Simulation summary

Crystal & Space group & System & Method & Remark & Result \\
\hline
Ti$_{6}$CoCu$_{5}$ & Cmm2 & (010)-oriented surface, 19.4 Å film & optPBE-vdW & - & work function 4.38 eV \\
Ni$_{6}$Zn$_{2}$C & Fm$\bar{3}$m & - & DFT-HSE06 & - & DOS within ~0.4 eV of E$_{F}$ 0.153 states/eV per atom \\
ZrTaSn$_{2}$Se$_{8}$ & P2/m & 2D slab, 1 layer & MACE-MPA-0 (machine-learned potential) & doubtful: it includes the strain energy of another functional's geometry & heat of formation -0.69 eV atom⁻¹ \\
Sb$_{3}$Se$_{2}$ & R$\bar{3}$m & - & HSE06+D3(BJ) & - & DOS within ~0.4 eV of E$_{F}$ 0.426 states/eV per atom \\
Hf6Zr2CN7 & Pmmm & O substituting for N (site 5 of 5), 1 in 14 & DFT-r2SCAN & - & lattice parameter along the a axis 4.556 Å; unit-cell parameter b 4.561 Å; lattice parameter c 9.122 Å; average distance from the impurity site to the 6 nearest atoms 2.371 Å; ΔV$_{atom}$/V$_{atom}$ 0.188 % \\
Ir$_{5}$InAl$_{4}$ & P4/mmm & - & DFT-r2SCAN & - & mean atomic volume 14.1 Å³ per atom \\
BeLa3AlS7 & P63 & P substituting for S (site 1 of 3), 1 in 28 & DFT-HSE06 & - & calculated maximum gap around the Fermi energy 1.776 eV; calculated occupied-unoccupied gap 0.819 eV; net magnetic moment of the simulation cell (spin only) 1 μB; max. atomic spin moment m$_{s}$ 0.311 μB \\
Rb2HfCl6 & - & (10-11) film, about 12 Å thick ({111} on the underlying cubic axes), with Tl for the outermost Rb & DFT-r2SCAN & - & electron affinity 3.27 eV \\
Sr$_{3}$Cu$_{2}$Fe$_{2}$As$_{4}$ & P$\bar{3}$m1 & V$_\text{Cu}^{×}$, 33-atom cell, from the pure elements & DFT-r2SCAN & - & E$_{form}$ 0.44 eV \\
VIr2Te6 & C2/m & - & DFT-r2SCAN & - & mean atomic volume 25.0 Å³ per atom \\
Zr$_{4}$CN$_{3}$ & P$\bar{1}$ & Cl$_\text{C}$, 1 in 4 & GAM & - & DOS within ~0.4 eV of E$_{F}$ 0.321 states/eV per atom \\
MgIn6Sn2 & P-3m1 & (0001) surface, 9.9 Å film & DFT-PBEsol & - & avg. NN distance r$_{NN}$ 3.061 Å; slab thickness between the outermost nuclei 7.845 Å; minimum distance between any two atoms 3.047 Å \\
SrAs & P$\bar{6}$m2 & (11$\bar{2}$0)-oriented surface, 14.4 Å film & HLE17 & - & electron affinity 2.93 eV \\
SrNbNO$_{2}$ & P4mm & C$_\text{N}$, 1 in 8 & SCAN+rVV10 & - & net magnetic moment of the simulation cell (spin only) 1 μB; max. atomic spin moment m$_{s}$ 0.390 μB \\
Sn$_{2}$F$_{3}$Cl & P2$_{1}$3 & Br$_\text{Cl}$, 1 in 4 & DFT-PBEsol & - & calculated maximum gap around the Fermi energy 3.278 eV; calculated occupied-unoccupied gap 3.278 eV \\
ZrNbSe$_{2}$Te$_{2}$ & P2/m & V$_\text{Te}^{×}$, 24-atom cell & DFT (LDA) & - & DOS within ~0.4 eV of E$_{F}$ 0.554 states/eV per atom \\
BaAg2GaSn & P4/nmm & (100) surface, 11.8 Å film & r2SCAN+SOC & - & E$_{surf}$ 0.72 J m-2 \\
TiTaO4 & P21/c & (001) surface, 10.1 Å film & HSE12s & doubtful: it includes the strain energy of another functional's geometry & E$_{surf}$ 1.46 J m-2 \\
NbCr$_{2}$Se$_{6}$ & C2/m & 2D slab, 1 layer & DFT-HSE06 & doubtful & work function 6.07 eV \\
Sn$_{3}$Bi$_{12}$S$_{19}$Cl$_{2}$ & Cm & middle pair & rVV10 & doubtful & pair association energy (negative favors association) 0.511 eV \\
BaHfSe3 & Cmcm & - & HISS+SOC & - & calculated smallest direct gap 1.387 eV; orientationally averaged effective hole mass (harmonic average) 0.678 m_0 \\
TiFe$_{2}$Al$_{5}$ & I4/mmm & (100)-oriented surface, 5.9 Å film & DFT-HSE06 & doubtful: it includes the strain energy of another functional's geometry & E$_{surf}$ 1.70 J m-2 \\
PtPd$_{2}$Au & R$\bar{3}$m & - & DFT-HSE06 & doubtful: it includes the strain energy of another functional's geometry & heat of formation -0.05 eV atom⁻¹ \\
Nb$_{5}$Ir$_{4}$Pd & P4/mmm & (101)-oriented surface, 8.4 Å film & DFT-r2SCAN & - & DOS within ~0.2 eV of E$_{F}$ 0.780 states/eV per atom \\
NiV$_{2}$S$_{4}$ & C2/m & (001)-oriented surface, 10.4 Å film & PBEsol+DMFT & - & largest paramagnetic-state d-shell local moment at long times 0.555 μB; maximum equal-time d-shell moment 1.919 μB; quasiparticle mass enhancement 1/Z 1.591 \\
CaY$_{2}$Se$_{4}$ & Imma & (110)-oriented surface, 14.5 Å film & DFT-PBEsol & - & electron affinity 3.86 eV \\
CoPdZn$_{2}$ & P4/mmm & - & DFT-r2SCAN & - & DOS within ~0.2 eV of E$_{F}$ 0.474 states/eV per atom; mean magnitude of the group velocity on the Fermi surface 3.856 10⁵ m/s \\
W$_{2}$Mo$_{3}$S$_{2}$Se$_{8}$ & - & Bi$_\text{Mo}$ (site 3 of 3) in a sheet, 1 in 6 & SCAN+rVV10 & doubtful & net magnetic moment of the simulation cell (spin only) 1 μB; max. atomic spin moment m$_{s}$ 0.787 μB \\
NaZr$_{2}$TiF$_{11}$ & C2/m & - & DFT-r2SCAN & - & max. atomic spin moment m$_{s}$ 1.402 μB \\
Au4Si & I-42m & - & MS0 & - & calculated energy band gap 0.00 eV \\
Ni$_{3}$Pd$_{3}$C$_{2}$ & C2 & - & AM05 & doubtful: it includes the strain energy of another functional's geometry & heat of formation 0.13 eV atom⁻¹ \\
SrRu2Ga5 & C2/m & - & DFT-PBEsol & - & DOS within ~0.4 eV of E$_{F}$ 0.518 states/eV per atom \\